DFT results

[HSE] CaMgO8S2 (space group P-3m1, no. 164): computed least direct gap = 7.81 eV, computed band gap with spin-orbit coupling = 7.81 eV